{"formula": "tetragonal Ga₃La₂Ca", "sg": "P4/mmm", "xc": "r2SCAN", "volume [Å3/atom]": 26}
{"formula": "orthorhombic HZnOF", "sg": "Pnma", "case": "shear strain of +1.5% between the [100] and [010] directions", "xc": "HSE06", "avg. NN distance rNN [angstrom]": 1.460, "minimum first-shell distance around F [angstrom]": 1.883, "distance from F to its farthest first-shell neighbor [angstrom]": 1.883}
{"formula": "trigonal Al₃Ga₃P₂Sb₄", "sg": "P3m1", "case": "[11-20] axis strained uniaxially by -1.5%", "xc": "HSE06", "calculated minimum vertical band gap [eV]": 0.182}
{"formula": "cubic Mg₂SiSe₄", "sg": "Fd-3m", "xc": "r2SCAN", "remark": "doubtful", "static εr": 13}
{"formula": "tetragonal Co₂YSiAs", "sg": "I4mm", "case": "at the lattice parameters of YCo₂SiP", "xc": "HSE06", "net spin moment [μB per atom]": 0.3}
{"formula": "tetragonal Hf₂SiAsTe₂", "sg": "P-4m2", "xc": "rVV10", "electronic density of states near the Fermi level (within about 0.4 eV) [states/eV per atom]": 0.255}
{"formula": "tetragonal NaScF₄", "sg": "P4/mmm", "xc": "PBEsol", "ΔHf [eV per atom]": -3.5}
{"formula": "zinc-blende beryllium sulfide", "case": "(110) biaxial strain, ε = -0.75%", "xc": "DSH", "calculated minimum vertical band gap [eV]": 7.384}
{"formula": "rhombohedral NiCo₃AgNb", "sg": "R3m", "xc": "BEEF-vdW", "remark": "doubtful", "volume [Å3/atom]": 13}
{"formula": "rhombohedral Fe₃VTa₂", "sg": "R-3m", "xc": "r²SCAN+SOC", "remark": "doubtful", "net spin moment [μB per atom]": 0.9}
{"formula": "tetragonal Ti₂Se", "sg": "P4/nmm", "xc": "PBEsol", "bulk resistivity × MFP, c direction [10⁻¹⁶ Ω m²]": 66.70}
{"formula": "Sn7S5SeTe", "sg": "R3m", "case": "on the lattice of Pb7S5SeTe", "xc": "PBEsol", "avg. NN distance rNN [angstrom]": 2.874, "mean bond length between the Sn site and its 6 nearest neighbours [angstrom]": 3.011}
{"formula": "Y2Fe4Si3Ge", "sg": "Amm2", "xc": "r2SCAN", "remark": "without LO-TO splitting", "maximum zone-center phonon frequency (no LO-TO splitting) [cm-1]": 434}
{"formula": "triclinic CuPS₄", "sg": "P-1", "xc": "HSE06+D3(BJ)", "calculated energy band gap [eV]": 1.7}
{"formula": "tetragonal CdAuCs₂I", "sg": "P4/nmm", "case": "at 8 GPa", "xc": "PBEsol+D3", "electronic density of states near the Fermi level (within about 0.2 eV) [states/eV per atom]": 0.194}
{"formula": "orthorhombic CdCu₂SiSe₄", "sg": "Pmn2₁", "case": "[100] axis strained uniaxially by -1%", "xc": "PBEsol", "volume [Å3/atom]": 22}
{"formula": "rhombohedral TiW₄Ta₂", "sg": "R-3m", "xc": "r2SCAN", "electrical resistivity at 300 K [uOhm cm]": 14}
{"formula": "B2 CoGa", "sg": "Pm-3m", "case": "+3% biaxial strain in the (111) plane, other dimensions held", "xc": "r2SCAN", "avg. NN distance rNN [angstrom]": 2.463, "minimum first-shell distance around Ga [angstrom]": 2.463, "distance from Ga to its farthest first-shell neighbor [angstrom]": 2.529}
{"formula": "tetragonal ordered Ge₀.₅Si₀.₅TiSb", "sg": "P-4m2", "xc": "PET-OMat-S (machine-learned potential)", "Voigt–Reuss–Hill shear modulus [GPa]": 77.63, "E_Hill [GPa]": 186.8, "C11 [GPa]": 167.7, "C12 [GPa]": 75.08, "C13 [GPa]": 59.62, "C33 [GPa]": 222.4}
{"formula": "orthorhombic Ag₂CaGeS₄", "sg": "I222", "xc": "SevenNet-0 (machine-learned potential)", "volume [Å3/atom]": 22}
{"formula": "cubic NbInF₆", "sg": "Fm-3m", "xc": "r2SCAN", "volume [Å3/atom]": 25}
{"formula": "YRuO3", "sg": "Pnma", "case": "+1.6% biaxial strain in the (010) plane", "xc": "HSE06", "volume [Å3/atom]": 12}
{"formula": "orthorhombic V₂HfSe₄", "sg": "Imma", "xc": "PBEsol", "lowest zone-center optical phonon frequency (negative if imaginary) [cm-1]": -52.80}
{"formula": "tetragonal CuAgAsO₄", "sg": "I-4", "xc": "r2SCAN", "unit-cell edge length a [angstrom]": 5.667, "lattice parameter c [angstrom]": 5.892, "mass density [g/cc]": 5.447, "avg. NN distance rNN [angstrom]": 1.832}
{"formula": "tetragonal tungsten trioxide", "sg": "P4/ncc", "xc": "PBEsol", "lowest zone-center optical phonon frequency (negative if imaginary) [cm-1]": -136.6}
{"formula": "orthorhombic ordered Mg₀.₂₅Cd₀.₂₅Zn₀.₅S", "sg": "Amm2", "xc": "r2SCAN", "lowest zone-center optical phonon frequency (negative if imaginary) [cm-1]": 55.19, "mean clamped-ion dielectric constant": 4.995, "isotropically averaged refractive index n(λ → ∞)": 2.235}
{"formula": "cubic AgPdTi₆", "sg": "Pm-3", "xc": "r2SCAN", "volume [Å3/atom]": 16}
{"formula": "cubic MnGe (manganese monogermanide)", "sg": "P2₁3", "case": "at 15 GPa", "xc": "rMS-RPBEl", "net spin moment [μB per atom]": 1.0, "expt.": "MnGe (B20, P213) at ambient pressure: saturation moment per atom = 0.95 μB (in a saturating field, 5 K, approximate; field-induced technical saturation above about 13 T, helimagnet, magnetization curves)"}
{"formula": "monoclinic CdCu₂SiS₂Te₂", "sg": "C2", "case": "[001] axis strained uniaxially by +1%", "xc": "DD-r²SCANH", "calculated minimum vertical band gap [eV]": 1.701}
{"formula": "tetragonal Sn₂Rh", "sg": "I4/mcm", "case": "(001) biaxial strain, ε = -1%", "xc": "AM05", "electronic density of states near the Fermi level (within about 0.2 eV) [states/eV per atom]": 0.398, "ΔE vs. the undeformed cell [meV per atom]": 3.100, "⟨σ∥⟩ (tension positive) [GPa]": -2.505}
{"formula": "monoclinic Ta₂ScLaO₈", "sg": "C2", "case": "(100) biaxial strain, ε = -1%", "xc": "PBEsol", "remark": "without LO-TO splitting", "maximum zone-center phonon frequency (no LO-TO splitting) [cm-1]": 797}
{"formula": "trigonal ordered W₀.₇₅Mo₀.₂₅Se₀.₅Te₁.₅", "sg": "P3m1", "xc": "LDA", "remark": "doubtful: it includes the strain energy of another functional's geometry", "ΔHf [eV per atom]": -0.3}